| compound | space group | method | remark | resistivity at 300 K [μΩ cm] |
|---|---|---|---|---|
| Cr3Si-type Mo3Pt | - | DFT-PBEsol | doubtful | 74 |
| YScCTe | P-6m2, no. 187 | DFT-PBEsol | - | 57 |
| ScSbTe | P4/nmm | DFT-PBEsol | - | 19 |
| La2PtAl3 | R-3m, no. 166 | DFT (r2SCAN) | - | 32 |